First-principles data

amorphous HfO2 with 6.7 F per nm², reaction Ru(tmm)(CO)3 → Ru(tmm)(CO)2* + CO (Ru(tmm)(CO)3 = tricarbonyl(trimethylenemethane)ruthenium), 1.19 nm² cell
functional: optB88-vdW//r2SCAN+rVV10
remark: r2SCAN+rVV10 missed its lab check on barriers; one patch of a glass that a learned potential made; the slab has a lower form
activation barrier relative to the adsorbed state: 1.65 eV
E_TS − E(separated reactants): 0.57 eV

pristine TiN(100), MoO2Br2 adsorbed on a full inhibitor layer of acetic acid (bound by AcOH → C2H3O2* + ½ H2; 5.6 per nm²), less one molecule per cell,, 1.78 nm² surface unit cell
functional: r2SCAN+rVV10
remark: not checked against measurements
energy of molecular adsorption, with negative values meaning bound: -2.94 eV